{"formula": "AgNCO", "sg": "R-3", "case": "S substituting for O, 1 in 6", "xc": "r2SCAN", "energy of substitution [eV]": 0.72}